trigonal Ge2As2Te5 (P-3m1, trigonal), neutral Te vacancy (VTe) (next to 3 As), 36-atom supercell, referenced to the pure elements by PBE (remark: doubtful: it includes the strain energy of another functional's geometry) -> energy of formation 1.54 eV
monoclinic Sc4InN5 (C2/m, monoclinic) by PET-MAD-S 1.6+D3(BJ) (machine-learned potential) -> minimum optical phonon frequency ω_min at the Γ point (imaginary modes negative) 144.8 1/cm
14H-CdI2 (P3m1), sheet, 1 layer by HSE06@PBE -> E_vac − E_VBM 6.85 eV
SrZn2Sb2 (P-3m1), (11-20) surface, 6.8 Å film by PBEsol -> E_vac − E_VBM 3.86 eV
monoclinic Si5C2Ge3 (C2, monoclinic), Sn replacing Ge (SnGe) (site 1 of 2), 1 in every 9 substituted by PBE+D3(BJ) (remark: doubtful: it includes the strain energy of another functional's geometry) -> substitution energy 0.47 eV
hexagonal TiCu (11-20) surface (P-6m2, hexagonal), 4.1 Å slab by PBE -> ⟨d_NN⟩ 2.604 Å, film thickness measured between the outermost atomic centers 2.626 Å, shortest interatomic distance 2.528 Å
tetragonal niobium phosphide (110) surface (I41md, tetragonal), 8.3 Å slab by PBE -> WF 3.95 eV
In3GaAl4P6As2 (Cm) by mBJ -> conduction-band effective mass 0.22 m_0